Calculated properties

monoclinic HfO2 [P21/c], Tc on Hf's site, charge +1, spin 1, about C1 symmetry, nucleus: O with 1 Tc at 1.93 Å and 2 Hf at 2.14 to 2.20 Å, 1.93 Å from the atom with the most spin by HSE → p-projected spin magnetization within the atom's PAW sphere 0.051 electrons